| Crystal | Symmetry | Case | Functional | Remark | Ballistic Landauer conductance per width [G₀/nm] | Sharvin conductance per unit area [×10¹⁵ S/m²] | Ballistic G/A as a fraction of the bulk value | σ/σ_bulk (same constant τ) |
|---|---|---|---|---|---|---|---|---|
| hafnium disilicide | Cmcm | free-standing 1.18 nm thick (110) film, 20 atomic layers, both faces Si-terminated and cut 0.38 Å above the next Si layer, 300 K, current along [1-10] | PBEsol on rescaled r2SCAN geometries | not checked against measurements | 3.34 | 0.220 | 0.851 | 0.529 |